Task: estimate the PBEsol result for SnSi6CGe6 in R3m, rhombohedral.
Answer: volume 20.6 Å³ per atom

Task: estimate the HSE06 result for ordered In0.5Ga0.5BP2 in C2, monoclinic (Amm2 order).
Answer: volume 16.7 Å³ per atom

Task: estimate the r²SCAN result for Sc3S in Cmcm, orthorhombic (-1.5% uniaxial strain along [010]).
Answer: volume 19.9 Å³ per atom

Q: What does PBEsol give for ZnAuAg3 in Cm?
A: The volume is 16.2 Å³ per atom.